LDA on r²SCAN+rVV10 geometries gives Mg replacing Ti at the 180° (100) DW in tetragonal-phase PbTiO3 (with a and b clamped to SrTiO3, charge -2, defect at (0.5, 0.5, 0.5) of the non-polar parent's cell, one defect per 65 Å² of wall, wall moving held flat) (remark: not checked against measurements; uncorrected for its images' field, which can attract the wall; may not be converged with the cell's length) a barrier for the wall to step through the defect (easier direction) of 0.214 eV, a barrier for the wall to step through the defect (harder direction) of 0.215 eV, a highest overall climb for the wall to pass the defect (easier direction) of 0.553 eV and a highest overall climb for the wall to pass the defect (harder direction) of 0.556 eV.
r²SCAN+rVV10 gives the ligand transfer F* + Hhfac → hfac* + HF, which hands hfac to a top Mg atom (originally bonded to 5 F) on MgF2 surface with (110) orientation (1.58 nm² cell) (remark: the saddle covers only part of the step) a zero-point correction to the activation barrier (from the start of the path) of -0.02 eV and a zero-point correction to the transition-state energy (relative to the separated reactants) of -0.03 eV.